DFT results

[r2SCAN+D3(BJ)] NbSe2 [No. 194], -2% biaxial strain in the (0001) plane: relative change in the (0001) interplanar spacing = 0.968 %
[LDA] Zr4Si2CN [No. 164]: N(E) within ~0.2 eV of EF = 0.353 states/eV per atom
[r2SCAN] PbSnS2 [No. 38], +2% biaxial strain in the (001) plane, other dimensions held (remark: doubtful: the k-points may have missed a band edge, or a crossing of bands): average electron effective mass = 0.23 m_0
[PBEsol] MgAuCl3 [No. 148]: calculated band gap Eg = 2.30 eV